DFT results

Formula & Case & Method & Remark & lg(r$_{net}$ / s⁻¹) per site, competing pathways excluded, T = 150 °C & lg(r$_{net}$ / s⁻¹) per site, competing pathways excluded, T = 250 °C & lg(r$_{net}$ / s⁻¹) per site, competing pathways excluded, T = 350 °C \\
\hline
amorphous SiO$_{2}$ with 4.1 OH/nm² & reaction O-[C3H9Si]* + AlMe2(OiPr) → O-AlMe(OiPr)* + [C3H9Si]Me (AlMe2(OiPr) = isopropoxodimethylaluminium) at a full inhibitor layer of (dimethylamino)trimethylsilane (bound by SiMe3(NMe2) + H* → SiC3H9* + C2H7N; 2.8 per nm²), 1.45 nm² cell, gas at 10 Pa & transition-state theory on optB88-vdW//r2SCAN+rVV10 & not checked against measurements; one patch of a glass that a learned potential made; the slab has a lower form; with estimated vibrations & -14.5 & -12.6 & -11.2 \\